Q: What does DD-r²SCAN give for interstitial N in Si (total magnetic moment 1 μB for q = 0 and 0 μB for q = -1, metastable configuration at q = 0) (remark: such values missed their lab check)?
A: The E(q = 0, Req of q = -1) − E(q = 0, Req of q = 0) is 0.13 eV, the mean number of phonons emitted (Huang–Rhys factor) on relaxing in charge state 0 from the charge -1 geometry is 5.5, the effective vibrational quantum ħΩ at charge 0 along the generalized coordinate Q between charge states 0 and -1 is 23 meV, the E(q = -1, Req of q = 0) − E(q = -1, Req of q = -1) is 0.13 eV, the mean number of phonons emitted (Huang–Rhys factor) on relaxing in charge state -1 from the charge 0 geometry is 7.0 and the effective vibrational quantum ħΩ at charge -1 along the generalized coordinate Q between charge states 0 and -1 is 19 meV.

Q: What does r2SCAN give for an O atom (bonded to 1 In, 1 Ga and 2 Zn; 3.92 Å from the defect) at an O vacancy holding one H (charge +1; as H on metal; the missing O was bonded to 3 Ga and 1 Zn; nearest metals Ga at 2.1 Å, Zn at 2.2 Å, Ga at 2.4 Å, Ga at 2.5 Å and Ga at 3.1 Å) in amorphous InGaZnO4 of low density (5.53 g/cm³) (remark: such values missed their lab check; a learned potential made the glass; the structure isn't a minimum in HSE06)?
A: The ¹⁷O quadrupole coupling constant (C_Q) is -1.92 MHz and the EFG asymmetry parameter η is 0.87.